First-principles data

crystal	space group	case	method	remark	result
helium–technetium neutral-atom pair in isolation	-	pair energy minus the sum of the isolated-atom energies, lowest state found	scalar-relativistic MP2	not checked against measurements	interatomic potential energy U(r) at r = 0.3 Å 776.8 eV; interatomic potential energy U(r) at r = 0.35 Å 550.0 eV; interatomic potential energy U(r) at r = 0.4 Å 394.0 eV; interatomic potential energy U(r) at r = 0.45 Å 285.5 eV; interatomic potential energy U(r) at r = 0.5 Å 209.6 eV; interatomic potential energy U(r) at r = 0.6 Å 117.9 eV
PtAl	P2_13, no. 198	freestanding 1.03-nm-thick (110)-oriented thin film, 18-atomic-layer slab, Al-terminated on both sides, unrelaxed spacing of 0.65 Å to the subsurface Al/Pt layer, T = 300 K, transport along [1-10]	RPBE on rescaled r2SCAN geometries	not checked against measurements	width-normalised Sharvin conductance G_Sh/W 5.18 G₀/nm; conductance per unit cross-section in the ballistic limit 0.383 ×10¹⁵ S/m²; per-area ballistic conductance ratio (G/A)/(G/A)_bulk 1.69; electrical conductivity normalized to the bulk value for the same constant relaxation time 1.39